Computed values

monoclinic hafnium oxide, Sc_{Hf}-V_{O}, charge 0, spin 1/2, on the O site with 3 Hf at a mean 2.08 Å, about C1 symmetry, nucleus: O with 3 Hf at 2.10 to 2.26 Å and 1 Sc at 2.23 Å, 4.43 Å from the atom with the most spin by DFT-HSE06 -> p-projected spin magnetization within the atom's PAW sphere 0.014 electrons
wurtzite aluminum nitride [P6_3mc, hexagonal], Ge_{Al}-Li_{Al}, charge 0, spin 1/2, about Cs symmetry, nucleus: N with 3 Al at 1.89 Å and 1 Li at 2.33 Å, with the most spin by DFT-HSE06 -> p-projected spin magnetization within the atom's PAW sphere 0.490 electrons
monoclinic zirconia [P2_1/c, monoclinic], Ti_{Zr}-O_{i}, charge +1, spin 1/2, about C1 symmetry, nucleus: O with 3 Zr at 2.06 to 2.14 Å and 1 O at 2.27 Å, 2.27 Å from the atom with the most spin by DFT-HSE06 -> p-projected spin magnetization within the atom's PAW sphere 0.111 electrons
alpha-alumina [R-3c, rhombohedral], Si_{Al}-Zr_{Al}, charge +1, spin 1/2, about C1 symmetry, nucleus: O with 4 Al at 1.89 to 1.99 Å, 3.05 Å from the atom with the most spin by DFT-HSE06 (remark: this charge is never the stable one) -> p-projected spin magnetization within the atom's PAW sphere 0.004 electrons
alpha-quartz germanium dioxide, Al_{Ge}-Al_{Ge}, charge -1, spin 1/2, about C1 symmetry, nucleus: O with 2 Al at 1.83 to 1.84 Å, with the most spin by DFT-HSE06 -> p-projected spin magnetization within the atom's PAW sphere 0.701 electrons
periclase (magnesium oxide), B_{Mg}-V_{O}, charge 0, spin 1/2, about Cs symmetry, nucleus: O with 6 Mg at 2.05 to 2.12 Å, 4.18 Å from the atom with the most spin, mean of 2 alike by DFT-HSE06 -> p-projected spin magnetization within the atom's PAW sphere 0.010 electrons
tetragonal strontium titanate [I4/mcm, tetragonal], Co_{Ti} center, charge -1, spin 2, about C1 symmetry, nucleus: O with 1 Ti at 1.87 Å, 1 Co at 2.02 Å and 2 Sr at 2.66 to 2.67 Å, 2.02 Å from the atom with the most spin by DFT-HSE06 (remark: the ground state is unsure; some of the distortion may be the host's own) -> p-projected spin magnetization within the atom's PAW sphere 0.088 electrons
beta-gallium oxide, Li_{Ga}-Zr_{Ga}, charge +1, spin 1, on the Ga site with 4 O at a mean 1.84 Å and the Ga site with 6 O at a mean 2.00 Å, about C1 symmetry, nucleus: O with 1 Li at 1.95 Å and 2 Ga at 2.01 to 2.02 Å, with the most spin by DFT-HSE06 -> p-projected spin magnetization within the atom's PAW sphere 0.725 electrons
HfZrO4 [Pc], Al on Zr's site next to F on O's site, polar orthorhombic phase, Hf and Zr in alternate (001) planes, charge +1, spin 1/2, on the O site with 2 Hf and 1 Zr at a mean 2.11 Å, about C1 symmetry, nucleus: O with 1 Al at 1.89 Å, 1 Hf at 2.30 Å and 1 Zr at 2.60 Å, with the most spin by DFT-HSE06 (remark: a lower, rearranged state exists) -> p-projected spin magnetization within the atom's PAW sphere 0.589 electrons
ZrSiO4 (zirconium silicate) [I4_1/amd, tetragonal], V_{O}-V_{O}, charge -3, spin 1/2, about C1 symmetry, nucleus: O with 1 Si at 1.71 Å and 2 Zr at 2.12 to 2.20 Å, 3.9 Å from the atom with the most spin by DFT-HSE06 -> p-projected spin magnetization within the atom's PAW sphere -0.004 electrons
α-quartz SiO2 [P3221], Hf on Si's site next to Mg on Si's site, charge -1, spin 1/2, about C1 symmetry, nucleus: O with 1 Hf at 2.01 Å and 1 Mg at 2.03 Å, with the most spin by DFT-HSE06 (remark: HSE06, which gave the structure, may spread the hole too far) -> p-projected spin magnetization within the atom's PAW sphere 0.628 electrons
zircon-type hafnium silicate, Fe_{Hf} center, charge 0, spin 3, about C1 symmetry, nucleus: O with 1 Si at 1.62 Å, 1 Hf at 2.10 Å and 1 Fe at 2.12 Å, 2.12 Å from the atom with the most spin, mean of 2 alike by DFT-HSE06 (remark: the ground state is unsure) -> p-projected spin magnetization within the atom's PAW sphere 0.083 electrons
β-silicon nitride [P6_3/m, hexagonal], Tc_{Si} center, charge 0, spin 1/2, about Cs symmetry, nucleus: N with 2 Si at 1.70 to 1.72 Å and 1 Tc at 1.87 Å, 1.87 Å from the atom with the most spin by DFT-HSE06 -> p-projected spin magnetization within the atom's PAW sphere -0.007 electrons
hexagonal boron nitride, Be_{B}-C_{B}, at the measured lattice, charge -1, spin 1/2, about Cs symmetry, nucleus: N with 1 C at 1.36 Å, 1 B at 1.41 Å and 1 Be at 1.56 Å, 1.36 Å from the atom with the most spin by DFT-HSE06 -> p-projected spin magnetization within the atom's PAW sphere -0.001 electrons
hexagonal La2O3 [P-3m1], Fe on La's site, charge +2, spin 7/2, about Cs symmetry, nucleus: O with 1 Fe at 1.91 Å and 3 La at 2.36 to 2.43 Å, 1.91 Å from the atom with the most spin by DFT-HSE06 -> p-projected spin magnetization within the atom's PAW sphere 0.156 electrons
anatase TiO2 [I41/amd], F on O's site next to N on O's site, charge +1, spin 1/2, about Cs symmetry, nucleus: O with 3 Ti at 1.91 to 2.00 Å, 2.79 Å from the atom with the most spin, mean of 2 alike by DFT-HSE06 (remark: this charge is never the stable one) -> p-projected spin magnetization within the atom's PAW sphere 0.026 electrons
cubic yttrium oxide [Ia-3, cubic], Zr_{Y}-H_{i}, charge -1, spin 1/2, on the Y site with 6 O at a mean 2.28 Å, about C1 symmetry, nucleus: O with 4 Y at 2.24 to 2.31 Å, 4.08 Å from the atom with the most spin by DFT-HSE06 -> p-projected spin magnetization within the atom's PAW sphere 0.009 electrons
wurtzite gallium nitride, F_{N}-Mn_{Ga}, charge -1, spin 5/2, about C1 symmetry, nucleus: N with 3 Ga at 1.89 to 1.92 Å and 1 Mn at 2.09 Å, 2.09 Å from the atom with the most spin by DFT-HSE06 -> p-projected spin magnetization within the atom's PAW sphere 0.021 electrons
c-indium oxide, Hf_{In}-Zn_{In}, charge +1, spin 1/2, on the In site with 6 O at a mean 2.19 Å and the In site with 6 O at a mean 2.19 Å, about C1 symmetry, nucleus: O with 1 Zn at 2.06 Å and 3 In at 2.24 to 2.34 Å, 2.6 Å from the atom with the most spin by DFT-HSE06 (remark: a lower, rearranged state exists) -> p-projected spin magnetization within the atom's PAW sphere 0.303 electrons
cassiterite (tin dioxide), In_{Sn}-In_{Sn}, charge 0, spin 1, about Cs symmetry, nucleus: O with 1 Sn at 2.13 Å and 2 In at 2.23 to 2.25 Å, with the most spin by DFT-HSE06 -> p-projected spin magnetization within the atom's PAW sphere 0.724 electrons